tetragonal Cr2Nb2CN in P4mm, tetragonal, Zr-for-Nb substitution (next to 4 C and 1 N), 1/8 substitution by r2SCAN meta-GGA -> electronic density of states near the Fermi level (within about 0.4 eV) 0.451 states/eV per atom
AuAg3Cu8Sn4 in Cm by r2SCAN meta-GGA -> electronic density of states near the Fermi level (within about 0.4 eV) 0.274 states/eV per atom
tetragonal Ni3O4 in I41/amd, tetragonal, Cl-for-O substitution, 1/16 substitution by DFT (PBEsol) (remark: doubtful) -> electronic density of states near the Fermi level (within about 0.4 eV) 0.537 states/eV per atom, spin polarization near the Fermi level 69.34 %, total spin moment m_s of the cell 0.992 μB, largest local magnetic moment (spin contribution) 1.129 μB
orthorhombic PtIrSi2 in Pmn21, orthorhombic, (100)-oriented surface, film thickness 5.3 Å by vdW-DF-cx -> electronic density of states near the Fermi level (within about 0.4 eV) 0.425 states/eV per atom
orthorhombic MoTi2Si6 in C222, orthorhombic, W-for-Mo substitution, 1/4 substitution by DFT (PBEsol) -> electronic density of states near the Fermi level (within about 0.4 eV) 0.310 states/eV per atom
Mg6AlSn in P-6m2 by DFT-LDA -> electronic density of states near the Fermi level (within about 0.4 eV) 0.437 states/eV per atom
orthorhombic TiSi in Cmmm, orthorhombic, neutral H at an interstitial site, 32-atom supercell by DFT (PBE) -> electronic density of states near the Fermi level (within about 0.4 eV) 0.587 states/eV per atom
C15 Ir2Y by rev-vdW-DF2 (remark: doubtful: the average over energy may be far from the value at the Fermi level itself, and can even change the other way) -> electronic density of states near the Fermi level (within about 0.4 eV) 0.756 states/eV per atom
cubic Li12HgAg3 in Pm-3m, cubic by PW91 -> electronic density of states near the Fermi level (within about 0.4 eV) 0.373 states/eV per atom
hexagonal MnSb in P63/mmc, hexagonal by WC -> electronic density of states near the Fermi level (within about 0.4 eV) 0.884 states/eV per atom, spin polarization near the Fermi level -34.40 %, largest local magnetic moment (spin contribution) 2.891 μB; vs experiment: ordered moment = 3.3 μB (NiAs type, powder, for Mn, 293 K, magnetic form factor extrapolated to zero scattering vector, neutron diffraction)
rhombohedral YGdSb2 in R-3m, rhombohedral, Ca-for-Gd substitution, 1/7 substitution by DFT (PBE) -> electronic density of states near the Fermi level (within about 0.4 eV) 0.314 states/eV per atom, spin polarization near the Fermi level -28.64 %, total spin moment m_s of the cell 41.75 μB, largest local magnetic moment (spin contribution) 6.951 μB
orthorhombic Sn2GeSi in Pmm2, orthorhombic, Sb-for-Ge substitution, 25% Sb doping by DFT (PBEsol) -> electronic density of states near the Fermi level (within about 0.4 eV) 0.185 states/eV per atom
hexagonal Y2Ca2CAs2 in P-6m2, hexagonal, P-for-C substitution, 1/4 substitution by AM05 (remark: doubtful) -> electronic density of states near the Fermi level (within about 0.4 eV) 0.238 states/eV per atom
orthorhombic CuAl2 in Pmmm, orthorhombic, neutral missing Al atom (next to 8 Al and 4 Cu), 36-atom supercell by DFT (PBEsol) -> electronic density of states near the Fermi level (within about 0.4 eV) 0.343 states/eV per atom
NbWMo2S8 in Pm by PBE+D3(BJ) (remark: doubtful) -> electronic density of states near the Fermi level (within about 0.4 eV) 0.235 states/eV per atom
tetragonal Al2CoRh in P4/mmm, tetragonal, Zn-for-Co substitution, 25% Zn doping by r2SCAN meta-GGA -> electronic density of states near the Fermi level (within about 0.4 eV) 0.326 states/eV per atom, spin polarization near the Fermi level 16.21 %, total spin moment m_s of the cell 2.399 μB, largest local magnetic moment (spin contribution) 0.974 μB